Computed values

Within PBEsol, Cl replacing O in rhombohedral Al6O (R-3m, no. 166) (12.5% Cl) is found to have a calculated gap between the highest occupied and lowest unoccupied levels of 0.000 eV. monoclinic PtPdTe4 (010) (C2/m, no. 12) (6.1 Å film) was studied in LDA (remark: doubtful), where its average DOS within approximately ±0.2 eV of the Fermi level equals 0.395 states/eV per atom. Within AM05, Mo replacing Ta (site 2 of 2) in hexagonal Ta3WN4 (P-6m2, no. 187) (1 in 12) is found to have an average DOS within approximately ±0.4 eV of the Fermi level of 0.314 states/eV per atom. A 2D form of orthorhombic LiBiCl2Br2 (Cmmm, no. 65) (1 layer) was studied in r2SCAN+rVV10, where its electron affinity (EA) equals 3.50 eV. zincblende indium monoantimonide (110) (F-43m, no. 216) (9.4 Å film) was studied in PBE+D3, where its ionization energy equals 4.43 eV. When it is measured, the ionisation energy is 4.77 eV (single crystal, (110) face, 300 K, p-type, 5e14 cm-3, photoelectric emission). Within r2SCAN, rhombohedral Cd4ZnTe5 (11-20) (R3m, no. 160) (4.5 Å film) is found to have an electron affinity (EA) of 3.21 eV. H replacing O (next to 2 Ru) in tetragonal Sr2TiRuO6 (P4/mmm, no. 123) (1 in 24) was studied in PBEsol, where its average DOS within approximately ±0.4 eV of the Fermi level equals 0.415 states/eV per atom. rhombohedral BAlAsSb (11-20) (R3m, no. 160) (7.7 Å film) was studied in r2SCAN, where its calculated minimum direct band gap equals 1.045 eV.